{"formula": "monoclinic Mg₃MnS₄", "sg": "P2/c", "case": "T = 300 K", "xc": "DFT-r2SCAN", "frequency below which heat is carried (50%) [cm-1]": 58, "frequency below which heat is carried (90%) [cm-1]": 228}
{"formula": "hexagonal Y₃AgGeS₇", "sg": "P6₃", "case": "T = 600 K", "xc": "DFT-r2SCAN", "cubic forces at classical thermal displacements percent of harmonic": 24, "four phonon percent of heat carrying phonons scattering": 17, "tunnelling percent of conductivity": 39}